Task: estimate the r2SCAN result for Ta₇CaO₉ (space group P4/mmm, tetragonal).
Answer: B0 237 GPa

Q: What does BEEF-vdW give for Ba2CoAgN (space group P4/mmm)?
A: The B0 is 53 GPa.

Task: estimate the r2SCAN result for CsMg4SbBi2 (space group P4/mmm).
Answer: B0 23 GPa

Q: What does r2SCAN give for InV₃ (space group P4/mmm, tetragonal) (constrained to the Nb₃In lattice)?
A: The B0 is 35 GPa.

Task: estimate the r2SCAN result for CdPo (space group F-43m).
Answer: B0 35 GPa

Task: estimate the PET-OMat-S (machine-learned potential) result for Ag₃Ti₂ (space group P4/nmm, tetragonal).
Answer: B0 110 GPa

Task: estimate the rev-vdW-DF2 result for ZnHgSe2 (space group P21/m).
Answer: B0 18 GPa

Q: What does PET-MAD-S 1.6 (machine-learned potential) give for Al₃Au₃Zr₂Sc (space group Amm2, orthorhombic)?
A: The B0 is 125 GPa.

Task: estimate the PET-OMat-S (machine-learned potential) result for AgMn2GaSe4 (space group I-42m) (remark: not the ground state).
Answer: B0 50 GPa

Q: What does EAM (force field) give for Cu₃Ag₄Co (space group Pm, monoclinic)?
A: The B0 is 120 GPa.

Task: estimate the HSE06 result for VZrHf₂N₄ (space group Pmmm, orthorhombic).
Answer: B0 262 GPa

Q: What does PET-OMAD-S (machine-learned potential) give for Al₂PAs (space group R3m, rhombohedral)?
A: The B0 is 76 GPa.